Within r²SCAN+U, monoclinic Li3 Mn1 Ni1 O5 (P2/c) is found to have a maximum local moment m_max of 2.60 μB, a spontaneous magnetization of 0.00 T and an energy change from FM to the most stable non-FM ordering of -7 meV per magnetic atom.

trigonal Cl2 Cr2 Se1 (P-3m1) was studied in r²SCAN+rVV10, where its density equals 4.14 g/cc, its E_hull (compound itself excluded from the hull) equals 22 meV/atom, its cohesive energy equals 3.70 eV/atom and its density of states at the Fermi level equals 0.19 per eV per atom.